Crystal & Symmetry & Case & Method & Remark & Calculated band gap [eV] \\
\hline
Zr3IrRh2Zn3 & P-62m, no. 189 & (10-10) facet, 18.8 Å thin film & r²SCAN+SOC & - & 0.00 \\
Pd4Ge & Cmmm, no. 65 & (100) facet, 6.0 Å thin film & mBEEF & - & 0.00 \\
FePd3Cu & Cmcm, no. 63 & - & HSE06 & - & 0.00 \\
CsRbNa2Cu2P2 & Pm & - & PBEsol & - & 0.71 \\
SrMg4O5 & C2/m, no. 12 & - & HSE06 & - & 5.02 \\
Tl2HgSiTe4 & I-42m & - & HSE06 & - & 1.22 \\
BaScAuS3 & P21/m & - & LDA & doubtful: the gap is so narrow that the bands may be crossed or inverted & 0.09 \\
Mg2TiGeN4 & Pmn2_1, no. 31 & - & HSE06 & - & 4.03 \\
Y3RhNi & P2_1/m, no. 11 & (010) facet, 11.8 Å thin film & HSE06 & - & 0.00 \\
AlSnS2 & R-3m, no. 166 & - & HSE06 & - & 0.00 \\
NbV2C2 & R-3m, no. 166 & (11-20) facet, 6.0 Å thin film & HSE06 & - & 0.00 \\
Pb3Sn2S2Te3 & Cm, no. 8 & (010) facet, 4.4 Å thin film & LDA & - & 1.10 \\
Ni8In & I4/mmm, no. 139 & (100) facet, 7.6 Å thin film & PBEsol & - & 0.00 \\
ordered PbSnSe0.5Te1.5 & Cm, no. 8 & - & HSE06 & - & 0.48 \\
Fr3As & P6_3/mmc, no. 194 & (0001) facet, 17.0 Å thin film & v2-sregTM & - & 0.00 \\
CaSiO3 & Cmcm, no. 63 & - & B3LYP & - & 5.77 \\